| Compound | Space group | System | Theory | Remark | Result |
|---|---|---|---|---|---|
| In4BP5 | R3m | on the lattice of Ga4BP5 | r2SCAN | - | softest optical mode frequency at q = 0 (negative if unstable) -42.47 1/cm |
| rhombohedral antimony telluride | R3̄m, No. 166 | +2.4% shear strain between [11-20] and [0001] | BEEF-vdW | - | softest optical mode frequency at q = 0 (negative if unstable) 41.91 1/cm |
| Mg2ZrN2 | P-3m1 | - | PBEsol | - | softest optical mode frequency at q = 0 (negative if unstable) 171.6 1/cm; phonon contribution to the basal-plane electrical resistivity at 300 K 13.14 μΩ cm; phonon-limited electrical resistivity ρc at 300 K 74.68 μΩ cm; EPC constant λ 0.348; mean free path le of conduction electrons at 300 K 13.09 nm |
| Ga₃P₂Sb | P4̄m2, No. 115 | - | HSE06 | - | softest optical mode frequency at q = 0 (negative if unstable) 47.90 1/cm |
| B4 zinc oxide | - | +1% uniaxial strain along [1-100] | HISS | - | softest optical mode frequency at q = 0 (negative if unstable) 103.6 1/cm |
| ScPdP | F-43m | - | WC | - | softest optical mode frequency at q = 0 (negative if unstable) 228.9 1/cm |
| VP | Cmcm | - | SevenNet-l3i5 (machine-learned potential) | doubtful: it relaxed to a cell whose proportions differ from the given one's by over 8% | softest optical mode frequency at q = 0 (negative if unstable) 116.8 1/cm |
| Hf₄W | I4/m, No. 87 | - | r2SCAN | - | softest optical mode frequency at q = 0 (negative if unstable) 52.26 1/cm |
| BaBi₂Na₄ | R3̄m, No. 166 | - | HSE06 | - | softest optical mode frequency at q = 0 (negative if unstable) 43.30 1/cm |
| Mo₃NbTaTi | Cmm2, No. 35 | - | PET-MAD-S 1.6 (machine-learned potential) | - | softest optical mode frequency at q = 0 (negative if unstable) 52.32 1/cm |
| C₆NbTa₃V₂ | P3m1, No. 156 | - | PBEsol | - | softest optical mode frequency at q = 0 (negative if unstable) 78.40 1/cm |
| paramelaconite (Cu₄O₃) | - | - | MACE-MPA-0 (machine-learned potential) | - | softest optical mode frequency at q = 0 (negative if unstable) 25.95 1/cm |